First-principles data

[r2SCAN+rVV10 with HSE06 band edges] Aea2 Si2CN4(100) on Pm-3m Ca3BiN(100), fit 2: valence band step from Ca3BiN to Si2CN4 = -3.66 eV, conduction band step from Ca3BiN to Si2CN4 = 1.40 eV
[r2SCAN+rVV10 with HSE06 band edges] Tl2BeF4(001) grown on CdZnTe2(100) [zincblende (110)]: valence band step from CdZnTe2 to Tl2BeF4 = -2.22 eV, conduction band step from CdZnTe2 to Tl2BeF4 = 1.32 eV
[r2SCAN+rVV10 with HSE06 band edges] C2/c Bi2Se3O10(100) on Pnma MoO3(100): valence band step from MoO3 to Bi2Se3O10 = 0.273 eV, conduction band step from MoO3 to Bi2Se3O10 = 1.76 eV
[r2SCAN+rVV10 with HSE06 band edges] Pnma Sb2S3(100) on I41/amd BaCu2O2(001): valence band step from BaCu2O2 to Sb2S3 = 0.0652 eV, conduction band step from BaCu2O2 to Sb2S3 = -0.734 eV
[r2SCAN+rVV10 with HSE06 band edges] cubic ZnS(110) grown on Bi2Te3(0001): valence band step from Bi2Te3 to ZnS = -1.05 eV, conduction band step from Bi2Te3 to ZnS = 2.10 eV
[r2SCAN+rVV10 with HSE06 band edges] LiF(100) grown on cubic C(100): valence band step from C to LiF = -2.24 eV, conduction band step from C to LiF = 4.30 eV
[r2SCAN+rVV10 with HSE06 band edges] P63mc GaN(10-10) on P42/mcm AgTaF6(001): valence band step from AgTaF6 to GaN = 2.38 eV, conduction band step from AgTaF6 to GaN = 0.379 eV
[r2SCAN+rVV10 with HSE06 band edges] Cmcm Sr2Ta2O7(010) on F-43m GaAs(110): valence band step from GaAs to Sr2Ta2O7 = -3.92 eV, conduction band step from GaAs to Sr2Ta2O7 = -0.866 eV
[r2SCAN+rVV10 with HSE06 band edges] F-43m ZnS(110) on I-42d CuAlS2(110), fit 3: valence band step from CuAlS2 to ZnS = -0.724 eV, conduction band step from CuAlS2 to ZnS = -0.456 eV
[r2SCAN+rVV10 with HSE06 band edges] BaSb2O6(11-20) grown on InP(100): valence band step from InP to BaSb2O6 = -2.47 eV, conduction band step from InP to BaSb2O6 = 1.01 eV
[r2SCAN+rVV10 with HSE06 band edges] PtAs2(100) grown on monoclinic Ga2O3(100): valence band step from Ga2O3 to PtAs2 = 2.52 eV
[r2SCAN+rVV10 with HSE06 band edges] Ta2O5(100) grown on TlF(100): valence band step from TlF to Ta2O5 = -0.800 eV, conduction band step from TlF to Ta2O5 = 0.392 eV
[r2SCAN+rVV10 with HSE06 band edges] La2O2Te(101) grown on cubic HfO2(111), lattice match 2: valence band step from HfO2 to La2O2Te = 3.42 eV, conduction band step from HfO2 to La2O2Te = 0.610 eV
[r2SCAN+rVV10 with HSE06 band edges] SrSiO3(10-1) grown on Bi2Te2Se(0001): valence band step from Bi2Te2Se to SrSiO3 = -2.57 eV, conduction band step from Bi2Te2Se to SrSiO3 = 3.59 eV
[r2SCAN+rVV10 with HSE06 band edges] XeIF7(110) grown on Ca2ZnN2(001), lattice match 2: valence band step from Ca2ZnN2 to XeIF7 = -0.646 eV, conduction band step from Ca2ZnN2 to XeIF7 = 2.45 eV
[r2SCAN+rVV10 with HSE06 band edges] hexagonal MoTe2(0001) grown on CaZn2P2(0001): valence band step from CaZn2P2 to MoTe2 = -0.575 eV, conduction band step from CaZn2P2 to MoTe2 = -0.863 eV